Simulation summary

MACE-MPA-0 (machine-learned potential) run on LaZnSi (I4̄m2, tetragonal) finished: cell volume per atom = 22 Å³ per atom
HSE06 run on ScAuAl (P6̄2c, hexagonal) finished: density of states N(E) averaged over approximately EF ± 0.4 eV = 0.333 states/eV per atom
r²SCAN+D3(BJ)-ATM run on Sr₂ZnSb₂ (Cmc2₁, orthorhombic) finished: cell volume per atom = 32 Å³ per atom
HSE06 run on KNbO₃ (Pm, monoclinic), La(Nb) center, 1 in 6 finished: theoretical maximum gap around the Fermi energy = 2.089 eV, theoretical energy separation between the highest filled and lowest empty states = 0.418 eV, total spin moment per cell = 2 μ_B, maximum site-projected spin moment = 0.705 μ_B